initially clean Ge(100)-p(2×2) (asymmetric dimers) with 6.3 Cl/nm² added, recoil ejection of Cl from the surface, outermost Cl atom with 1 Cl-Ge bond to the surface, recoil along the outward surface normal, 1.28 nm² cell, 0 K
functional: r²SCAN molecular dynamics
remark: this method missed its lab check on differences between elements' cohesive energies
threshold energy for recoil ejection: 3.92 eV
minimum recoil energy for ejection over the removal energy at frozen geometry: 1.11

surface of amorphous HfO<sub>2</sub>, initially bare, with 10.0 HF per nm² added, recoil ejection of HF from the surface, recoil group: whole HF, direction: outward normal, surface attachment: 1 F-Hf bond, depth of group's F below highest atom: 1.84 Å, cell: 1.19 nm², temperature: 0 K
functional: r²SCAN molecular dynamics
remark: not checked against measurements; may be off, as the trajectory didn't conserve energy well; a learned potential made the glass; the threshold for a recoil of one of its atoms alone could be quite different
threshold energy for recoil ejection: 1.52 eV
minimum recoil energy for ejection over the removal energy at frozen geometry: 0.92

initially bare Si(100), with buckled dimers (p(2×2)), then modified (added HCl: 0.8 per nm²), recoil ejection of H from the surface, kick along the outward normal to the H atom, which has 1 H-Si bond to the surface and lies 0.49 Å below the highest atom, 1.18 nm² cell at 0 K
functional: r²SCAN molecular dynamics
remark: this method missed its lab check on differences between elements' cohesive energies
threshold energy for recoil ejection: 3.59 eV
minimum recoil energy for ejection over the removal energy at frozen geometry: 1.03

initially bare W(110), then modified (added O: 10.6 per nm²), recoil ejection of O from the surface, kick along the outward normal to the O atom, which has 3 O-W bonds to the surface and is outermost, 0.85 nm² cell at 0 K
functional: r²SCAN molecular dynamics
remark: this method missed its lab check on differences between elements' cohesive energies
threshold energy for recoil ejection: 7.29 eV
minimum recoil energy for ejection over the removal energy at frozen geometry: 1.03

initially clean Mo(110) surface with Br at a coverage of 7.2 × 10¹⁴ cm⁻², recoil ejection of MoBr from the surface, outward normal recoil on the MoBr moiety as a whole, bridging ligands shared with neighbours included, surface coordination 10 Mo-Mo/1 Mo-Br/2 Br-Mo, Mo 2.07 Å down from the highest atom, 0.84 nm² surface cell, 0 K
functional: r²SCAN molecular dynamics
remark: this method missed its lab check on differences between elements' cohesive energies; it probably has to squeeze past another atom; the threshold for a recoil of one of its atoms alone could be quite different
threshold energy for recoil ejection: 11.0 eV
minimum recoil energy for ejection over the removal energy at frozen geometry: 1.35

initially bare cubic TaN(100), then modified (added F: 7.8 per nm²), recoil ejection of F from the surface, outermost F atom with 1 F-Ta bond to the surface, recoil along the outward surface normal, 0.77 nm² cell, 0 K
functional: r²SCAN molecular dynamics
remark: not checked against measurements; r2SCAN probably overstates the slab's magnetism
threshold energy for recoil ejection: 5.97 eV
minimum recoil energy for ejection over the removal energy at frozen geometry: 0.99

clean Au(100), recoil ejection of Au from the surface, Au at the very top of the surface launched straight out along the normal, 8×Au-Au bonds, A = 1.35 nm², T = 0 K
functional: r²SCAN molecular dynamics
remark: this method missed its lab check on differences between elements' cohesive energies
threshold energy for recoil ejection: 4.34 eV
minimum recoil energy for ejection over the removal energy at frozen geometry: 1.10

bare Ta(100), recoil ejection of Ta from the surface, kick along the outward normal to the Ta atom, which has 9 Ta-Ta bonds to the surface and is outermost, 0.87 nm² cell at 0 K
functional: r²SCAN molecular dynamics
remark: this method missed its lab check on differences between elements' cohesive energies
threshold energy for recoil ejection: 9.37 eV
minimum recoil energy for ejection over the removal energy at frozen geometry: 1.05

initially clean TiN(100) with 8.4 Cl atoms added per nm², recoil ejection of TiCl from the surface, outward momentum normal to the surface imparted to the entire TiCl moiety, attached via 5 Ti–N bonds with its Ti lying 2.21 Å beneath the topmost atom, 0.71 nm² simulation cell, 0 K
functional: r²SCAN molecular dynamics
remark: not checked against measurements; the threshold for a recoil of one of its atoms alone could be quite different
threshold energy for recoil ejection: 10.4 eV
minimum recoil energy for ejection over the removal energy at frozen geometry: 1.32

initially bare Al(110), then modified (added F: 1.1 per nm²), recoil ejection of F from the surface, kick along the outward normal to the F atom, which has 1 F-Al bond to the surface and is outermost, 0.90 nm² cell at 0 K
functional: r²SCAN molecular dynamics
remark: this method missed its lab check on differences between elements' cohesive energies; the fragment may still share charge with the slab where its flight was stopped
threshold energy for recoil ejection: 6.57 eV
minimum recoil energy for ejection over the removal energy at frozen geometry: 1.19

fluorinated MgO(111), with 13.1 bridging F per nm², recoil ejection of MgF3 from the surface, outward-normal kick to the whole MgF<sub>3</sub> group incl. shared ligands, 3 Mg-O and 6 F-Mg bonds to the surface, Mg 0.96 Å below the highest atom, 0.91 nm² cell, 0 K
functional: r²SCAN molecular dynamics
remark: not checked against measurements; it probably comes clear as an ion, and the cost of making it neutral is counted; the threshold for a recoil of one of its atoms alone could be quite different
threshold energy for recoil ejection: 18.1 eV
minimum recoil energy for ejection over the removal energy at frozen geometry: 1.20

initially clean Cu(110) surface with Br at a coverage of 2.8 × 10¹⁴ cm⁻², recoil ejection of Br from the surface, topmost Br, bonded to 2 Cu atoms of the slab, initial velocity along the outward normal, 0.72 nm² supercell, T = 0 K
functional: r²SCAN molecular dynamics
remark: this method missed its lab check on differences between elements' cohesive energies
threshold energy for recoil ejection: 3.78 eV
minimum recoil energy for ejection over the removal energy at frozen geometry: 1.10

α-cristobalite SiO<sub>2</sub>(101), 4.9 nm⁻² F, + 0.6 nm⁻² HF, recoil ejection of OH from the surface, recoil group: whole OH, direction: outward normal, surface attachment: 1 O-Si bond, depth of group's O below highest atom: 0.61 Å, cell: 1.63 nm², temperature: 0 K
functional: r²SCAN molecular dynamics
remark: not checked against measurements; the threshold for a recoil of one of its atoms alone could be quite different
threshold energy for recoil ejection: 8.00 eV
minimum recoil energy for ejection over the removal energy at frozen geometry: 1.34